Calculated properties

1. RhCo₃Pt₂ [#164], (101̄0) facet, slab thickness = 4.6 Å: DFT (PBEsol) γ_surf 2.37 J/m²
2. Ca₃LaSn₁₂ [#123], neutral missing tin atom (site 3 of 5), 32-atom host supercell: r2SCAN meta-GGA (remark: doubtful) electronic DOS in a window of about ±0.4 eV centered on the Fermi energy 0.468 states/eV per atom
3. Re3PtFe4 [Fmm2]: DFT (PBEsol) ΔHf -0.07 eV/atom
4. Mg₂Zn₃Al₂ [#12], (100) facet, slab thickness = 9.1 Å: HSE06 hybrid DFT work function Φ 3.87 eV
5. SnSi₄C₅ [#156], gallium replacing silicon (site 1 of 4), sublattice concentration 1/16: DFT (PBEsol) substitution energy E_sub 1.91 eV
6. MnPt₃Cu [#63]: r2SCAN meta-GGA (remark: not the ground state) a-axis length 3.919 Å, unit cell dimension b 18.75 Å, length of lattice vector c 3.903 Å, volumetric mass density 16.30 g/cm³, nearest-neighbor distance averaged over all atoms 2.664 Å, shortest interatomic distance 2.653 Å
7. ZrNi₄P₂ [#136], (001) facet, slab thickness = 7.1 Å: r2SCAN meta-GGA nearest-neighbor distance averaged over all atoms 2.277 Å, distance between the top and bottom atomic planes of the slab 5.457 Å, shortest interatomic distance 2.180 Å
8. CdMn₂Br₆ [#12], atomically thin sheet, 1-layer: rev-vdW-DF2 electron affinity (EA) 4.65 eV
9. TaNbWMo [#35], neutral niobium antisite on the molybdenum site, 36-site supercell, all Δμ = 0 relative to the elemental phases: OFR2 (remark: doubtful: it includes the strain energy of another functional's geometry) formation energy 0.09 eV
10. CaMgTaN3 [P21/m], (100) surface, 11.5 Å film: HSE06 hybrid DFT electron affinity (EA) 1.82 eV
11. NbRh5, (100) film, about 8 Å thick, with Ta for the outermost Nb: r2SCAN meta-GGA electronic DOS in a window of about ±0.2 eV centered on the Fermi energy 1.256 states/eV per atom
12. BaPdGe₃ [#107], (100) facet, slab thickness = 4.5 Å: HSE06 hybrid DFT computed band gap Eg 0.00 eV
13. MoSi2-type Au₂Al [#139], lithium replacing aluminum, sublattice concentration 1/9: r2SCAN+rVV10 electronic DOS in a window of about ±0.4 eV centered on the Fermi energy 0.225 states/eV per atom
14. Sc₅Co₂ [#15], (001) facet, slab thickness = 6.3 Å: DFT (PBEsol) work function Φ 3.40 eV
15. Li₄TeSeO₈ [#17]: DFT-LDA conduction-band effective mass 0.75 m0
16. HfNiP [#194], (112̄0) facet, slab thickness = 7.4 Å: DFT (PBEsol) work function Φ 4.17 eV
17. Al₂B₃As₃Sb₂ [#5], tin replacing aluminum (site 2 of 2), sublattice concentration 1/10: DFT-LDA (remark: doubtful: it includes the strain energy of another functional's geometry) substitution energy E_sub 1.74 eV
18. Pd₅Ag₄Zn [#123]: PET-OMAD-S (machine-learned potential) compression modulus 146 GPa
19. ZrTi₂TaN₄ [#10], lead replacing zirconium, sublattice concentration 1/4: HSE06 hybrid DFT (remark: doubtful: it includes the strain energy of another functional's geometry) substitution energy E_sub 8.39 eV
20. BaLa₂SnO₆ [#14], (001) facet, slab thickness = 4.4 Å: HSE06 hybrid DFT ionization energy 4.16 eV
21. Rh3Cu [P-6m2], (11-20) surface, 8.0 Å film: DFT (PBEsol) γ_surf 2.55 J/m²
22. MgCu₃Ga₂ [#194], (101̄0) facet, slab thickness = 10.8 Å: WC (remark: doubtful: it includes the strain energy of another functional's geometry) γ_surf 1.54 J/m²
23. YScIn₂N₄ [#119], (100) facet, slab thickness = 11.8 Å: r2SCAN meta-GGA γ_surf 1.00 J/m²
24. ZnSb₂ [#14], (001) facet, slab thickness = 8.6 Å: HSE06 hybrid DFT computed direct band gap 1.216 eV